First-principles data

Calculations on the (02-3) surface of Gd8BiAl7O24 (space group P-1) with r2SCAN yield a surface energy of 1.13 J/m².
With HSE06+TS (on r2SCAN+rVV10's structures), we obtain for 2H-WSe2 (space group P63/mmc) (scheme: MBD-FI, parts: layers) an exfoliation energy in HSE06+TS of 32.2 meV/Å².
Calculations on tetragonal ScSnO (space group P4/nmm, #129) with PBEsol yield a net moment of 0.00 μB per atom.
Calculations on cubic La₄Pb₃ (space group I4̄3d, #220) with PBEsol yield a shear modulus of 26 GPa and a Young's modulus of 67 GPa.
Calculations on the (310) facet of cubic Sc₃PbC (space group Pm3̄m, #221) with r2SCAN+rVV10 yield a work function of 3.19 eV.
With r2SCAN+rVV10, we obtain for orthorhombic K₂DyCl₅ (space group Pnma, #62) a bulk modulus of 26 GPa.
Calculations on a neutral Se vacancy (V_Se) in monoclinic Ag₃BiSe₄ (space group C2/m, #12) (Se-rich) with r2SCAN+rVV10 yield a defect formation energy of 1.01 eV.
Calculations on a H interstitial defect (Hᵢ) in monoclinic Sr₃Al₂As₄ (space group C2/c, #15) with the study of a defect (r2SCAN+rVV10, against HSE06's band edges) yield a defect's formation energy in mid-gap, under the growth that favours it of 0.86 eV.